Q: What does rVV10 give for HfZr3Bi4 (No. 59)?
A: The density of states within about 0.4 eV of the Fermi energy is 0.605 states/eV per atom.

Task: estimate the HSE06 result for the (1 0 0) surface plane of Ni2HfGe2 (No. 139) (slab thickness = 7.6 Å) (remark: doubtful: it includes the strain energy of another functional's geometry).
Answer: γ_surf 2.04 J m⁻²

Task: estimate the r2SCAN result for Y5Bi4Se (No. 87).
Answer: unit-cell edge length a 9.822 Å and unit-cell parameter c 6.239 Å

Task: estimate the rev-vdW-DF2 result for a 2D sheet of WSSe (No. 6) (2-layer slab) (remark: doubtful).
Answer: ionization energy 5.34 eV